When the aqueous oxidation of the Si-As bond of SiH2(OH)-AsH2 (a cluster model of arsenic-doped silicon) by peracetic acid (3 further explicit waters, etchant at 1 mol/L, multistep oxidation) is calculated with r²SCAN-D4/SMD//B3LYP-D4 (remark: this method missed its lab check; B3LYP-D4 and ωB97M-V disagree, so the saddle may be misplaced), the activation free energy at 25 °C (largest rise from the reactants or any earlier minimum) is 46.6 kJ mol⁻¹ and the common logarithm of the transition-state theory (TST) rate per bond per second in 1 molar etchant at 25 °C is 4.6.
We ran LC-ωPBE-D3(BJ)/SMD//B3LYP-D4 on the aqueous cleavage of the Si-N bond of SiF2-NH in the ring SiF2NH(SiH2NH)2 (a cluster model of silicon nitride) by water (pure water, 3 explicit water molecules added, via the associative pathway) (remark: this method missed its lab check; the change with temperature is unreliable; ωB97M-V's Si-N barriers are far below those from measured etch rates) and found that its base-10 logarithm of the per-bond Eyring rate (s⁻¹) in neat water at 80 °C is 3.3 and its base-10 logarithm of the per-bond Eyring rate (s⁻¹) in neat water at 160 °C is 3.3.
When NiAl in Pm-3m, #221 (under (123)[11-1] shear, all other stress components relaxed) is calculated with r2SCAN meta-GGA (remark: not checked against measurements), the shear strain (engineering) at peak stress is 27 %.
We ran ωB97X-D3(BJ) on gaseous GeH3(OSiMe3)⁻ (doublet, anion of: (trimethylsiloxy)germane) (remark: the ion is at best metastable) and found that its zero-point energy is 3.667 eV.
When the dissociation of NiCl2(NH3) into NiCl(NH3) and Cl in the gas phase is calculated with r²SCAN-D4//ωB97X-D3(BJ) (remark: not checked against measurements), the bond dissociation energy D_0 is 3.58 eV.
We ran a collision-limit estimate on r²SCAN-D4//PBE0-D3(BJ) on the gas-phase reaction LiH → Li + H (remark: not checked against measurements) and found that its upper limit of log10 k∞ (k∞ in s⁻¹) at 200 °C is -10.1, its upper limit of log10 k∞ (k∞ in s⁻¹) at 300 °C is -5.7 and its upper limit of log10 k∞ (k∞ in s⁻¹) at 400 °C is -2.6.
We ran ωB97M-V//r²SCAN+rVV10 on AlMe3 adsorbed on α-cristobalite SiO2(101) with 4.9 OCH3 per nm² (molecular adsorbate, areal density 0.61 nm⁻²) (remark: not checked against measurements; counts from the monomer, though the vapour can be largely dimers; at best metastable, as a reacted form is lower in r2SCAN+rVV10) and found that its adsorption energy (negative if bound) is -1.09 eV.
We ran PBEsol ΔSCF on r²SCAN+rVV10 geometries on a surface Si atom (bonded to 3 Co and 3 Si, and to F of the adsorbate; 0.1 Å below the adsorbate-free surface's top heavy atom; one of 2 alike) beside reacted NF3 (split into N (on Co and Si) and 3 × F (on Si)) on CoSi2(111) without adsorbates, its outer trilayer consisting of one Co plane between two Si planes (surface coverage 0.91 nm⁻²) (remark: its lab check passed, but had no case like this; other products may be lower) and found that its Si 2p3/2 BE (vs. EF, one-point calibration to experiment) is 100.04 eV and its silicon 2p3/2 core-electron binding energy shift (ΔCEBE) from the same level in the substrate is 0.46 eV.
When methoxo(methyl)bis(methylcyclopentadienyl)hafnium adsorbed on a full inhibitor layer of trimethoxy(propyl)silane (bound by Si(nPr)(OMe)3 + H* → SiC5H13O2* + CH4O; 2.5 per nm²), less one molecule per cell, on OH-terminated amorphous HfO2 (6.7 OH nm⁻²) (surface cell area 1.19 nm², p = 10 Pa) is calculated with transition-state theory on r²SCAN+rVV10 (remark: not checked against measurements; one patch of a glass that a learned potential made; with estimated vibrations), the log10 of the equilibrium site occupancy (fraction of sites) by the intact molecule at 250 °C, neglecting reactions is -5.1.
When the gas-phase dissociative electron attachment e⁻ + SiMe3(OH) → SiMe3 + OH⁻ is calculated with PBE0-D3(BJ)//ωB97X-D3(BJ) (remark: not checked against measurements), the thermochemical threshold at 0 K is 3.77 eV.
When the reaction CCC* → C2* + C* on Si-terminated ZrSi2(021) (axes c < a < b) is calculated with rev-vdW-DF2 (remark: the surface itself rearranges), the dTS(C–C) of the breaking bond is 1.91 Å, the abs(ν_imag) at the TS, rigid slab is 297 cm⁻¹, the net Bader charge of the adsorbate at the transition state is -3.93 e and the zero-point vibrational energy correction to the forward reaction barrier is -0.08 eV.
When Ti(CH3)Cl3 adsorbed on N/Ti-terminated TiN(100) is calculated with detailed balance with unit sticking on r²SCAN+rVV10//rev-vdW-DF2 (remark: the same calculation in rev-vdW-DF2 missed its lab check on binding energies), the common logarithm of the desorption rate coefficient k_des in s⁻¹ at 200 °C is -21.9, the common logarithm of the desorption rate coefficient k_des in s⁻¹ at 300 °C is -14.8 and the common logarithm of the desorption rate coefficient k_des in s⁻¹ at 400 °C is -9.9.